With r2SCAN molecular dynamics, we obtain for the recoil ejection of Mo from the surface of initially bare Mo(110), then modified (added F: 3.6 per nm²) (kick along the outward normal to the Mo atom, which has 10 Mo-Mo and 1 Mo-F bonds to the surface and lies 1.43 Å below the highest atom, 0.84 nm² cell at 0 K, one trajectory after a recoil of 8.331 eV) a displacement of Mo along the outward surface normal after 14.27 fs of 0.57 Å, a displacement of Mo along the outward surface normal after 26.73 fs of 1.01 Å, a displacement of Mo along the outward surface normal after 43.61 fs of 1.54 Å, a displacement of Mo along the outward surface normal after 62.63 fs of 2.07 Å, a displacement of Mo along the outward surface normal after 82.24 fs of 2.53 Å and a displacement of Mo along the outward surface normal after 108.39 fs of 3.04 Å.